Simulation summary

GGA-PBEsol run on BiMgO3 [R3], Sc_{Mg} defect (site 2 of 2), on 1 of 8 sublattice sites finished: theoretical widest gap near the Fermi level = 1.093 eV, theoretical gap between filled and empty levels = 0.000 eV
HSE run on Al3PAsSb [C222], N substituting for As, 8.33% N finished: theoretical widest gap near the Fermi level = 1.418 eV, theoretical gap between filled and empty levels = 1.418 eV
r2SCANh run on Pt2HfO6 [P-31m], V_{O}^0 defect, supercell of 27 atoms finished: theoretical widest gap near the Fermi level = 1.969 eV, theoretical gap between filled and empty levels = 1.969 eV
DD-r2SCANH+SOC run on CdAuCsSe2 [C2/m] finished: theoretical widest gap near the Fermi level = 3.295 eV, theoretical gap between filled and empty levels = 3.295 eV